First-principles data

| crystal | symmetry | system | functional | remark | result |
|---|---|---|---|---|---|
| Pd3P2S8 | P-3m1, No. 164 | tin replacing phosphorus, 1 in every 4 substituted | LDA | doubtful: the moment doesn't fit the electron count, so bands are partly filled on this k-mesh | net magnetic moment of the simulation cell (spin only) 0.750 μB; highest spin magnetic moment among all atomic sites 0.286 μB |
| MgAl2O4 | I41/amd | Na substituting for Mg, 1 in 4 | PBE | - | net magnetic moment of the simulation cell (spin only) 0.998 μB; highest spin magnetic moment among all atomic sites 0.172 μB |
| InGa3TeSe3 | P3m1, No. 156 | bismuth replacing selenium (site 2 of 3), dopant: Bi, 8.33% | r2SCAN+D3(BJ) | doubtful | net magnetic moment of the simulation cell (spin only) 0.452 μB; highest spin magnetic moment among all atomic sites 0.042 μB |
| FeAsS | P21/c, No. 14 | neutral arsenic vacancy, 36-atom supercell | PBEsol | doubtful: the moment doesn't fit the electron count, so bands are partly filled on this k-mesh | net magnetic moment of the simulation cell (spin only) 0.607 μB; highest spin magnetic moment among all atomic sites 0.328 μB |
| Li16TaNbP8O | R3, No. 146 | neutral lithium vacancy (site 3 of 8), 27-atom supercell | WC | doubtful | net magnetic moment of the simulation cell (spin only) 0.341 μB; highest spin magnetic moment among all atomic sites 0.023 μB |
| PbI2 (lead iodide) | - | bismuth replacing lead in a sheet, 1 in every 12 substituted | PBEsol | doubtful | net magnetic moment of the simulation cell (spin only) 0.500 μB; highest spin magnetic moment among all atomic sites 0.150 μB |
| HfZrSi2O8 | I-4m2, No. 119 | gallium replacing silicon (site 1 of 2), 1 in every 6 substituted | PBE | doubtful: the moment doesn't fit the electron count, so bands are partly filled on this k-mesh | net magnetic moment of the simulation cell (spin only) 0.771 μB; highest spin magnetic moment among all atomic sites 0.070 μB |
| BN | P-6m2 | neutral N vacancy (site 1 of 2), under -3% of biaxial strain in the (0001) plane, 36-atom cell | rev-vdW-DF2 | - | net magnetic moment of the simulation cell (spin only) 0.969 μB; highest spin magnetic moment among all atomic sites 0.090 μB |
| Hf4S5ClSe2 | P3m1, No. 156 | middle impurity pair | r2SCAN | doubtful: the moment doesn't fit the electron count, so bands are partly filled on this k-mesh | net magnetic moment of the simulation cell (spin only) 0.699 μB; highest spin magnetic moment among all atomic sites 0.044 μB |
| Hg2Zn2S3Se | P3m1, No. 156 | neutral selenium-on-mercury antisite (next to 3 S and 1 Se), 32-atom supercell | PBEsol | - | net magnetic moment of the simulation cell (spin only) 2 μB; highest spin magnetic moment among all atomic sites 0.454 μB |
| intermetallic MnFeNi | P3m1, No. 156 | neutral iron vacancy, 27-atom supercell | PBEsol | doubtful | net magnetic moment of the simulation cell (spin only) 0.629 μB |
| matlockite-type BaFCl | P4/nmm | Se substituting for Cl, 1 in 8 | LDA | - | net magnetic moment of the simulation cell (spin only) 1 μB; highest spin magnetic moment among all atomic sites 0.800 μB |
| Cs3Rb3Cl3IBr2 | Cmm2, No. 35 | neutral cesium vacancy (next to 2 Br, 4 Cl, 4 Cs, 2 I and 2 Rb), 36-atom supercell | RPBE | - | net magnetic moment of the simulation cell (spin only) 0.989 μB; highest spin magnetic moment among all atomic sites 0.194 μB |
| PbAlS2F | P4/mmm, No. 123 | neutral lead-on-sulfur antisite, 30-atom supercell | LDA | doubtful | net magnetic moment of the simulation cell (spin only) 0.365 μB; highest spin magnetic moment among all atomic sites 0.122 μB |
| Ga3AlAs4 | Pmm2 | neutral Ga vacancy (site 2 of 2), 32-atom cell | PBEsol | doubtful: the moment doesn't fit the electron count, so bands are partly filled on this k-mesh | net magnetic moment of the simulation cell (spin only) 1.888 μB; highest spin magnetic moment among all atomic sites 0.103 μB |
| Si7Ge | P-43m | neutral Ge vacancy, 32-atom cell | r2SCAN | doubtful: the moment doesn't fit the electron count, so bands are partly filled on this k-mesh | net magnetic moment of the simulation cell (spin only) 0.667 μB; highest spin magnetic moment among all atomic sites 0.045 μB |